{"compound": "diamond cubic Si", "space_group": "Fd-3m", "system": "interstitial Fe next to interstitial H, charge +2, spin 3/2, about Cs symmetry, nucleus: Si with 4 Si at 2.35 to 2.39 Å and 1 Fe at 2.81 Å, 2.81 Å from the atom with the most spin", "method": "DD-PBE0 on HSE06 geometries", "remark": "the isotropic part lacks core polarization", "A_iso(²⁹Si) [MHz]": -4.39, "²⁹Si anisotropic hyperfine parameter b (with A∥ = a + 2b) [MHz]": 0.73}